At the r²SCAN level, the (10-14) surface of Zr2CO [R-3m] (remark: on (10−14), N next to Zr, H to C) shows a r2SCAN energy of NH₃ fragments coadsorbed on neighboring sites of -1.30 eV.